[HSE] K₄Ca₄Bi₃As (space group I4mm) (remark: doubtful: it includes the strain energy of another functional's geometry): alloy formation enthalpy from the P4/nmm parent compounds KCaAs and KCaBi = 6.721 meV/atom